DFT results

Q: What does LAK + Landauer transport give for the Rh/Re/Rh trilayer of fcc Rh(111) and hcp Re(0001), the Re being 4 atomic planes thick (lowest layer first, largest strain 1.7%, close-packed atomic rows parallel, two aligned leads) (remark: the same calculation in r2SCAN missed its lab check on sharp joins of pure metals; an idealized interface; a lower structure may exist)?
A: The RA product is 1.42 fΩ m², the mean electron reflection probability is 75.9 % and the ballistic Landauer conductance per unit area is 0.5339 ×10¹⁵ S/m².